Crystal & System & Method & Remark & ε(+1/0) − E_VBM, Si₀.₅Ge₀.₅ [eV] & Depth of the (+1/0) level below the Si₀.₅Ge₀.₅ conduction band minimum [eV] & E(+1/0) − E_V, with E_V of amorphous SiO₂ [eV] & Thermodynamic transition level (+1/0), energy below the conduction band minimum of amorphous SiO₂ [eV] \\
\hline
near-interfacial germanium vacancy in a SiO₂/Si₀.₅Ge₀.₅ heterostructure ((001) orientation, Si₀.₅Ge₀.₅ strained to match Si) & z = 4.9 Å into Si₀.₅Ge₀.₅, with z = 0 at interface 1, site surrounded by 2 Ge and 2 Si nearest neighbours & DFT-HSE06 & one site in one model; one charge is only metastable; this method missed its lab check & -0.39 & 1.13 & 3.59 & 3.88 \\